Compound  Space group  Functional  Result
Ti5Fe7  P-3m1  r²SCAN  mean Bader effective charge Q_B of Ti 1.14 e; mean Bader effective charge Q_B of Fe -0.81 e
monoclinic Cs2H2Po  No. 15  r2SCAN+rVV10  mean Bader effective charge Q_B of Cs 0.73 e; mean Bader effective charge Q_B of H -0.02 e; mean Bader effective charge Q_B of Po -1.41 e
YCo2RhB2  Cmmm  r²SCAN  mean Bader effective charge Q_B of Y 1.67 e; mean Bader effective charge Q_B of Co -0.14 e; mean Bader effective charge Q_B of Rh -0.63 e; mean Bader effective charge Q_B of B -0.38 e
orthorhombic Rb4HCl3  No. 65  r2SCAN+rVV10  mean Bader effective charge Q_B of Rb 0.83 e; mean Bader effective charge Q_B of H -0.78 e; mean Bader effective charge Q_B of Cl -0.85 e
rhombohedral Ca5Mn8O13  No. 160  r2SCAN+U  mean Bader effective charge Q_B of Ca 1.51 e; mean Bader effective charge Q_B of Mn 1.48 e; mean Bader effective charge Q_B of O -1.49 e
MoCr2Ni9  P4/mmm  r²SCAN  mean Bader effective charge Q_B of Mo 0.78 e; mean Bader effective charge Q_B of Cr 0.83 e; mean Bader effective charge Q_B of Ni -0.27 e
rhombohedral K2TlIrBr6  No. 148  r2SCAN+rVV10  mean Bader effective charge Q_B of K 0.87 e; mean Bader effective charge Q_B of Tl 0.68 e; mean Bader effective charge Q_B of Ir 0.70 e; mean Bader effective charge Q_B of Br -0.52 e
monoclinic Sr13Al6Si8O  No. 12  r²SCAN  mean Bader effective charge Q_B of Sr 1.36 e; mean Bader effective charge Q_B of Al 0.49 e; mean Bader effective charge Q_B of Si -2.38 e; mean Bader effective charge Q_B of O -1.54 e
orthorhombic Mg7Rh2In2  No. 71  r²SCAN  mean Bader effective charge Q_B of Mg 1.42 e; mean Bader effective charge Q_B of Rh -3.52 e; mean Bader effective charge Q_B of In -1.43 e
orthorhombic HoPdAl  -  r²SCAN  mean Bader effective charge Q_B of Ho 1.53 e; mean Bader effective charge Q_B of Pd -2.50 e; mean Bader effective charge Q_B of Al 0.97 e
hexagonal Sc6CoAs2  No. 189  r²SCAN  mean Bader effective charge Q_B of Sc 1.28 e; mean Bader effective charge Q_B of Co -3.33 e; mean Bader effective charge Q_B of As -2.18 e
triclinic GaAtBr  No. 1  r2SCAN+rVV10  mean Bader effective charge Q_B of Ga 0.80 e; mean Bader effective charge Q_B of At -0.27 e; mean Bader effective charge Q_B of Br -0.53 e
Hf4PdAg  P4/mmm  r²SCAN  mean Bader effective charge Q_B of Pd -1.49 e; mean Bader effective charge Q_B of Ag -1.15 e
monoclinic In3GaBi  No. 11  r2SCAN+rVV10  mean Bader effective charge Q_B of In 0.16 e; mean Bader effective charge Q_B of Ga -0.18 e; mean Bader effective charge Q_B of Bi -0.30 e
monoclinic Ca2MgIr2  No. 15  r²SCAN  mean Bader effective charge Q_B of Ca 1.34 e; mean Bader effective charge Q_B of Mg 1.42 e; mean Bader effective charge Q_B of Ir -2.05 e
RbInZrF6  P-31c  r²SCAN  mean Bader effective charge Q_B of Rb 0.92 e; mean Bader effective charge Q_B of In 0.96 e; mean Bader effective charge Q_B of Zr 2.86 e; mean Bader effective charge Q_B of F -0.79 e
RbLa2AgS4  Cmcm  r2SCAN+rVV10  mean Bader effective charge Q_B of Rb 0.82 e; mean Bader effective charge Q_B of Ag 0.27 e; mean Bader effective charge Q_B of La 1.91 e; mean Bader effective charge Q_B of S -1.23 e
tetragonal Zr3Ru2  No. 123  r²SCAN  mean Bader effective charge Q_B of Zr 1.07 e; mean Bader effective charge Q_B of Ru -1.61 e
orthorhombic Y2CoSn4  No. 38  r²SCAN  mean Bader effective charge Q_B of Y 1.60 e; mean Bader effective charge Q_B of Co -0.66 e; mean Bader effective charge Q_B of Sn -0.63 e
SmCrB4  Pbam  r²SCAN  mean Bader effective charge Q_B of Sm 1.61 e; mean Bader effective charge Q_B of Cr 0.90 e; mean Bader effective charge Q_B of B -0.63 e
monoclinic KVO2F2  No. 11  r²SCAN  mean Bader effective charge Q_B of K 0.91 e; mean Bader effective charge Q_B of V 2.40 e; mean Bader effective charge Q_B of O -0.94 e; mean Bader effective charge Q_B of F -0.71 e
FrTlI2  R-3m  r2SCAN+rVV10  mean Bader effective charge Q_B of Fr 0.81 e; mean Bader effective charge Q_B of Tl 0.61 e; mean Bader effective charge Q_B of I -0.71 e
rhombohedral CsAg2YBr6  No. 146  r2SCAN+rVV10  mean Bader effective charge Q_B of Cs 0.86 e; mean Bader effective charge Q_B of Ag 0.53 e; mean Bader effective charge Q_B of Y 2.09 e; mean Bader effective charge Q_B of Br -0.67 e
tetragonal NbAs  No. 109  r²SCAN  mean Bader effective charge Q_B of Nb 1.12 e; mean Bader effective charge Q_B of As -1.12 e
orthorhombic SrMnAl4  No. 51  r²SCAN  mean Bader effective charge Q_B of Sr 1.26 e; mean Bader effective charge Q_B of Mn -2.70 e; mean Bader effective charge Q_B of Al 0.36 e
tetragonal YPt2Au  No. 123  r²SCAN  mean Bader effective charge Q_B of Y 1.83 e; mean Bader effective charge Q_B of Pt -0.68 e; mean Bader effective charge Q_B of Au -0.46 e
orthorhombic Au2O(TeO3)2  No. 32  r2SCAN+rVV10  mean Bader effective charge Q_B of Au 1.25 e; mean Bader effective charge Q_B of Te 2.38 e; mean Bader effective charge Q_B of O -1.04 e
rhombohedral YAgOS  No. 166  r²SCAN  mean Bader effective charge Q_B of Ag 0.39 e; mean Bader effective charge Q_B of Y 2.16 e; mean Bader effective charge Q_B of O -1.44 e; mean Bader effective charge Q_B of S -1.11 e
tetragonal ordered Mg0.875Zn0.125  No. 139  r²SCAN  mean Bader effective charge Q_B of Mg 0.45 e; mean Bader effective charge Q_B of Zn -3.12 e
double perovskite Ba2HoRuO6  -  r²SCAN  mean Bader effective charge Q_B of Ba 1.58 e; mean Bader effective charge Q_B of Ho 2.14 e; mean Bader effective charge Q_B of Ru 2.14 e; mean Bader effective charge Q_B of O -1.24 e
tetragonal HfMoSn  No. 107  r²SCAN  mean Bader effective charge Q_B of Hf 1.20 e; mean Bader effective charge Q_B of Mo -0.67 e; mean Bader effective charge Q_B of Sn -0.53 e
orthorhombic Sc3Ni3In  No. 63  r²SCAN  mean Bader effective charge Q_B of Sc 1.48 e; mean Bader effective charge Q_B of Ni -1.31 e; mean Bader effective charge Q_B of In -0.52 e